DFT-r2SCAN run on MgAg5Au4 (P-1) finished: V/N = 17 A^3/atom
DFT-r2SCAN run on CaY2Zr3N6 (C2/m) finished: V/N = 13 A^3/atom
r2SCAN+rVV10 run on Cs2NpSnTe4 (P2/m) finished: V/N = 40 A^3/atom
r2SCAN+rVV10 run on RbHgSbCl6 (P312) finished: V/N = 32 A^3/atom
DFT-r2SCAN run on K3ErSc2S6 (C2/m) finished: V/N = 24 A^3/atom
r2SCAN+U run on Sr3Ta2MoO9 (P-3m1) finished: V/N = 13 A^3/atom
DFT-r2SCAN run on TlRa2BiO6 (I4/m) finished: V/N = 16 A^3/atom
r2SCAN+U run on Cu2CoF6 (C2/m) finished: V/N = 12 A^3/atom
DFT-r2SCAN run on Mg6In8Ga (R-3) finished: V/N = 25 A^3/atom
DFT-r2SCAN run on Na2CdRh2O6 (C2/m) finished: V/N = 12 A^3/atom
DFT-r2SCAN run on RbNaPuF6 (P-31c) finished: V/N = 20 A^3/atom
r2SCAN+rVV10 run on C11H10Br2O2 (P-1) finished: V/N = 11 A^3/atom
DFT-r2SCAN run on LaScIr (P4/nmm) finished: V/N = 24 A^3/atom
DFT-r2SCAN run on La2MgRh5B2 (P4/mbm) finished: V/N = 16 A^3/atom
r2SCAN+rVV10 run on La3SnO (Imm2) finished: V/N = 28 A^3/atom
DFT-r2SCAN run on Ca3C3Se (P-6m2) finished: V/N = 19 A^3/atom
r2SCAN+rVV10 run on PbGa2HfCl8 (P2/m) finished: V/N = 30 A^3/atom
DFT-r2SCAN run on SrIn2GeSi (P3m1) finished: V/N = 26 A^3/atom
DFT-r2SCAN run on SrCa2Ag9 (R-3m) finished: V/N = 22 A^3/atom
DFT-r2SCAN run on Y2Ir2Cu (C2/c) finished: V/N = 20 A^3/atom
DFT-r2SCAN run on Ba2CeF8 (C2/m) finished: V/N = 16 A^3/atom
r2SCAN+rVV10 run on K2LiGeCl5 (Cmc21) finished: V/N = 26 A^3/atom
DFT-r2SCAN run on SrYAu2Ge2 (P-3m1) finished: V/N = 23 A^3/atom
r2SCAN+rVV10 run on C17H17N3 (P-1) finished: V/N = 9 A^3/atom
DFT-r2SCAN run on FePt2Be (P4/mmm) finished: V/N = 13 A^3/atom
r2SCAN+U run on Pb2PuO5 (C2/m) finished: V/N = 17 A^3/atom
DFT-r2SCAN run on SmPuN2I (P21/m) finished: V/N = 23 A^3/atom
r2SCAN+U run on Li5Ni4FeO10 (C2/m) finished: V/N = 9 A^3/atom
DFT-r2SCAN run on Sr2Rh4Sn3As (P-4m2) finished: V/N = 21 A^3/atom
DFT-r2SCAN run on La6ZnIn5 (Cmmm) finished: V/N = 30 A^3/atom
r2SCAN+U+rVV10 run on Tl6MnBr8 (Fm-3m) finished: V/N = 37 A^3/atom
r2SCAN+U+rVV10 run on NaMo6Cl13 (P-1) finished: V/N = 24 A^3/atom